crystal	symmetry	case	theory	remark	result
ReCl2Br2	Immm	neutral Br interstitial, 30-atom cell	HSE06+D3(BJ)	-	theoretical widest gap near the Fermi level 1.249 eV; theoretical gap between filled and empty levels 1.249 eV; net spin moment of the cell 1 μB; largest spin moment on one atom 1.367 μB
orthorhombic magnesium silicon nitride	-	manganese at the magnesium position (MnMg), 1 of 8 replaced	LDA+U	-	net spin moment of the cell 5 μB; largest spin moment on one atom 4.437 μB
BaAuGe2	Cmcm	-	LDA	-	density of states within about 0.2 eV of the Fermi level 0.414 states/eV per atom
SrPb2O2Cl2	C2/m	-	r²SCAN+rVV10	-	lattice constant a 13.25 Å; lattice constant b 3.880 Å; lattice constant c 8.109 Å; density 6.025 g/cm³; mean distance to the nearest neighbour 2.463 Å; β of the conventional cell 126.9 °
K2SrCd2O4	C2/m	neutral interstitial oxygen (O_i), 27-atom host supercell, chemical potentials taken from the elemental phases	HSE06	-	formation energy 0.45 eV
In7GaAs4Sb4	Pm	selenium at the arsenic position (SeAs) (site 4 of 4), 1 of 8 replaced	r2SCAN	-	lattice constant a 7.711 Å; lattice constant b 4.487 Å; lattice constant c 14.72 Å; mean distance from the doped site to its 4 nearest neighbours 2.778 Å; change in volume per atom 0.964 %
RbCl2F	P4/mmm	neutral fluorine vacancy defect (VF), 32-atom host supercell, chemical potentials taken from the elemental phases	LDA	doubtful: it includes the strain energy of another functional's geometry	formation energy 3.12 eV
La2AgSi	P21/m	-	PBEsol	without LO-TO splitting	highest zone-center phonon frequency 239 cm-1